Calculated properties

[GGA-PBE] AlBAsSb in R3m, +1.5% biaxial strain in the (0001) plane: DOS within ~0.2 eV of EF = 0.158 states/eV per atom, mean Fermi speed = 3.684 10⁵ m/s, energy difference ΔE with respect to the unstrained lattice = 2.713 meV per atom, average of the two in-plane principal stresses (tension taken as positive) = 1.374 GPa
[PET-OMAD-S (machine-learned potential)] Y₂Sc₂InN₅ in I4/mmm, (001) biaxial strain, ε = -0.8%: cell volume per atom = 12.6 Å^3/atom